crystal & system & functional & remark & result \\
\hline
amorphous In-Ga oxide (In:Ga = 2:1) & In atom (bonded to 5 O; 3.74 Å from the defect) at an O vacancy (charge +2; the missing O was bonded to 4 In; nearest metals In at 2.2 Å, In at 2.3 Å, In at 2.3 Å, In at 2.5 Å and In at 3.6 Å) & HSE06 on r2SCAN geometries & such values missed their lab check, which had only other elements; a learned potential made the glass & ¹¹⁵In nuclear quadrupole coupling constant (C_Q) 135 MHz \\
amorphous In-Ga-Zn-O (In:Ga:Zn = 2:1:2) & In atom (bonded to 5 O; 3.67 Å from the defect) at interstitial H (charge +1; as a hydroxyl; nearest metals Zn at 2.5 Å, Zn at 2.5 Å, Ga at 2.5 Å, In at 2.7 Å and In at 3.2 Å) & HSE06 on r2SCAN geometries & such values missed their lab check, which had only other elements; a learned potential made the glass & ¹¹⁵In nuclear quadrupole coupling constant (C_Q) 152 MHz \\
amorphous In-Ga-Zn-O (In:Ga:Zn = 3:2:1) & In atom (bonded to 5 O; 3.94 Å from the defect) at an O vacancy (charge +2; the missing O was bonded to 1 In and 2 Ga; nearest metals Ga at 1.7 Å, In at 2.3 Å, Ga at 2.9 Å, Ga at 3.0 Å and In at 3.5 Å) & r2SCAN & such values missed their lab check, which had only other elements; a learned potential made the glass & ¹¹⁵In nuclear quadrupole coupling constant (C_Q) -177 MHz; ηQ 0.74 \\
a-In-Zn-O (cation ratio In:Zn = 2:1) & In atom (bonded to 6 O at 2.10 to 2.50 Å), defect-free, quenched sample 5 & HSE06 on r2SCAN geometries & such values missed their lab check, which had only other elements; a learned potential made the glass & ¹¹⁵In nuclear quadrupole coupling constant (C_Q) -236 MHz \\
amorphous In-Zn oxide (In:Zn = 5:1) & In atom (bonded to 5 O at 2.04 to 2.23 Å) (the lower in coupling of 2 such), defect-free, quenched sample 5 & HSE06 on r2SCAN geometries & such values missed their lab check, which had only other elements; a learned potential made the glass & ¹¹⁵In nuclear quadrupole coupling constant (C_Q) 65 MHz \\
amorphous In-Ga-Zn oxide (In:Ga:Zn = 4:1:1) & In atom (with a share of the trapped electrons; neighbours O at 2.14, 2.15, 2.19 and 2.23 Å; nearest metal In at 2.87 Å; 2.23 Å from the defect) at an O vacancy (charge 0; the missing O was bonded to 3 In and 1 Zn; nearest metals In at 1.9 Å, In at 2.2 Å, Zn at 2.5 Å, In at 2.6 Å and Ga at 3.2 Å) & HSE06 on r2SCAN geometries & such values missed their lab check, which had only other elements; a learned potential made the glass & ¹¹⁵In nuclear quadrupole coupling constant (C_Q) 241 MHz; ηQ 0.73 \\
amorphous In-Ga-Zn-O (In:Ga:Zn = 5:1:3) & In atom (bonded to 5 O; 3.82 Å from the defect) at an O vacancy holding two H (charge +2; as one H on metal and a hydroxyl; the missing O was bonded to 2 In and 2 Zn; nearest metals In at 1.9 Å, Zn at 2.1 Å, Zn at 2.2 Å, In at 2.6 Å and Zn at 3.7 Å) & HSE06 on r2SCAN geometries & such values missed their lab check, which had only other elements; a learned potential made the glass & ¹¹⁵In nuclear quadrupole coupling constant (C_Q) 258 MHz \\
amorphous In2O3 & In atom (bonded to 5 O and 1 H; to 6 O without the defect; 2.28 Å from the defect) at an O vacancy holding one H (charge +1; as H on metal; the missing O was bonded to 4 In; nearest metals In at 2.2 Å, In at 2.3 Å, In at 2.3 Å, In at 2.6 Å and In at 3.9 Å) & HSE06 on r2SCAN geometries & such values missed their lab check, which had only other elements; a learned potential made the glass & ¹¹⁵In nuclear quadrupole coupling constant (C_Q) -233 MHz \\
amorphous InGaZnO4 (cooled at 3 K/ps) & In atom (neighbours O at 2.04, 2.05, 2.09, 2.17 and 2.24 Å; nearest metal Ga at 3.06 Å; 2.64 Å from the defect) at interstitial H (charge +1; as a hydroxyl; nearest metals Ga at 2.4 Å, Zn at 2.5 Å, In at 2.6 Å, In at 3.1 Å and Zn at 3.1 Å) & HSE06 on r2SCAN geometries & such values missed their lab check, which had only other elements; a learned potential made the glass & ¹¹⁵In nuclear quadrupole coupling constant (C_Q) 281 MHz; ηQ 0.26 \\
amorphous In-Ga-Zn-O (In:Ga:Zn = 2:1:1) & In atom (bonded to 5 O; 3.95 Å from the defect) at an O vacancy (charge +2; the missing O was bonded to 2 Ga and 1 Zn; nearest metals Ga at 1.8 Å, Zn at 1.9 Å, Ga at 2.7 Å, Ga at 2.7 Å and Ga at 3.4 Å) & LAK on r2SCAN geometries & such values missed their lab check, which had only other elements; a learned potential made the glass & ¹¹⁵In nuclear quadrupole coupling constant (C_Q) -306 MHz \\
amorphous In-Ga-Zn oxide (In:Ga:Zn = 10:1:1) & In atom (bonded to 6 O; 2.72 Å from the defect) at interstitial H (charge -1; as a hydroxyl; nearest metals In at 2.4 Å, In at 2.7 Å, In at 2.8 Å, Ga at 2.9 Å and In at 3.4 Å) & LAK on r2SCAN geometries & such values missed their lab check, which had only other elements; a learned potential made the glass; the structure isn't a minimum in HSE06; it may ionize in a larger cell; metals trap two of the electrons, and in HSE06 such forms are almost never as stable as charge +1; includes a lasting rearrangement of the glass & ¹¹⁵In nuclear quadrupole coupling constant (C_Q) -228 MHz \\
a-In-Ga-O (cation ratio In:Ga = 3:1) & In atom (bonded to 6 O; 3.28 Å from the defect) at interstitial H (charge -1; as H on metal; nearest metals Ga at 1.7 Å, In at 2.3 Å, Ga at 2.9 Å, Ga at 3.2 Å and In at 3.3 Å) & HSE06 on r2SCAN geometries & such values missed their lab check, which had only other elements; a learned potential made the glass; usually not the lowest form at this charge & ¹¹⁵In nuclear quadrupole coupling constant (C_Q) 203 MHz \\